Computed values

Task: estimate the DFT-r2SCAN result for Al on Y's site in cubic Y2O3 (Ia-3) (charge 0, C2 symmetry, local vibrational mode: the only one found about its light atoms, mostly of atoms other than the defect's Al) (remark: its lab check passed, but had no case like this; may lie within the host's longitudinal optical band).
Answer: ω$_{harm}$ 634 cm⁻¹

Q: What does r²SCAN+rVV10 give for a loss peak (mostly the symmetric N-H stretch of NH2 bonded to Si) in the infrared difference spectrum (after less before, reacting groups only, field normal to the surface, 20 cm-1 line width) of the step N-H* + Hf(NEtMe)4 → N-Hf(NEtMe)3* + HNEtMe on (2×1)-reconstructed Si(100) surface with each dimer capped by one NH$_2$ and one H and all NH$_2$ on the same side of the row (1.2 nm² cell) (remark: the product may have lower forms)?
A: The harmonic vibrational wavenumber ν̃ is 3479 cm⁻¹.